HSE run on monoclinic HfO2, nitrogen-nitrogen pair (N(O)–N(O)) finished: binding energy Eb (> 0 is attractive) for Fermi level in the middle of the gap = -0.24 eV, binding energy Eb (> 0 is attractive) for Fermi level at the conduction band minimum = -0.24 eV, binding energy Eb (> 0 is attractive) for neutral pair from neutral constituents = 1.48 eV